Task: estimate the LDA result for a neutral native Tl interstitial (Tl_i) in F6LiScTl2 (space group Fm-3m, No. 225) (40-site supercell, all Δμ = 0 relative to the elemental phases) (remark: doubtful: it includes the strain energy of another functional's geometry).
Answer: formation energy 3.52 eV

Task: estimate the vdW-DF3-opt1 result for neutral Al on the Pt site (AlPt) in AlCuPtTi (space group F-43m, No. 216) (32-site supercell, all Δμ = 0 relative to the elemental phases) (remark: doubtful: it includes the strain energy of another functional's geometry).
Answer: formation energy 2.27 eV

Task: estimate the TM result for a neutral Sn monovacancy (VSn) (site 1 of 2) in Ag12InSn3 (space group P4/mmm, No. 123) (32-site supercell, all Δμ = 0 relative to the elemental phases) (remark: doubtful: it includes the strain energy of another functional's geometry).
Answer: formation energy 1.54 eV

Q: What does PBEsol give for a neutral Zn monovacancy (VZn) (site 2 of 2) in CuHf5Zn4 (space group P4/mmm, No. 123) (40-site supercell, all Δμ = 0 relative to the elemental phases)?
A: The formation energy is 1.75 eV.